1. NbSi2C3 (space group P3m1): PET-OMat-S (machine-learned potential) (remark: without LO-TO splitting) highest optical phonon frequency at Γ 825 cm^-1
2. Sr$_{2}$PdCu (space group R3m, No. 160), -3% biaxial strain in the (11-20) plane: r2SCAN meta-GGA (remark: without LO-TO splitting) highest optical phonon frequency at Γ 202 cm^-1